crystal & system & method & remark & result \\
\hline
gas-phase reaction SiMe3(NHtBu) → SiMe3 + NHtBu & - & a collision-limit estimate on PBE0-D3(BJ) & not checked against measurements & maximum possible log10 k∞ at 200 °C, k∞ in s⁻¹ -24.6; maximum possible log10 k∞ at 300 °C, k∞ in s⁻¹ -16.8; maximum possible log10 k∞ at 400 °C, k∞ in s⁻¹ -11.4 \\
otherwise hydrogen-terminated Si(001) 2x1 surface with rebonded SB-type steps & reaction Si(SiH3)4(g) → Si(SiH3)3* + SiH3* (dissociative adsorption) at two neighbouring rebonded atoms at a step's foot (bare Si and bare Si), 4.73 nm² surface cell & rev-vdW-DF2//r2SCAN+rVV10 & not checked against measurements & E_ads of the unreacted molecule (negative = bound) -0.74 eV; energy change on going from the separated reactants to the product -2.88 eV \\
second transition state in the aqueous cleavage of the Si-C bond of Si(CH2SiH3)2(OH)-CH2SiH3 (a cluster model of SiC or SiCO) by HF2⁻ & 3 further explicit waters, etchant at 1 mol/L, associative path; at this point: Si-C breaks and H transfer & ωB97M-V/SMD//B3LYP-D4 & - & Si–C(leaving group) Wiberg bond index 0.18; IAO atomic charge at the Si centre 1.71 e; leaving-carbon IAO charge -1.20 e \\
the gas-phase dissociation IrCl2(NH2) → IrCl(NH2) + Cl & - & r2SCAN-D4//ωB97X-D3(BJ) & not checked against measurements; includes a large, rough spin-orbit shift; a ground state's spin is unsure & D_0 3.28 eV \\